Crystal	Symmetry	Theory	V(300 K) from r2SCAN with phonon contributions [Å^3/atom]
tetragonal TaW₂Pd	P4/nmm	r2SCAN, at 300 K with vibrations	16.18
orthorhombic Ta₂Nb₃V₂B₄C₄	Immm	r2SCAN, at 300 K with vibrations	10.33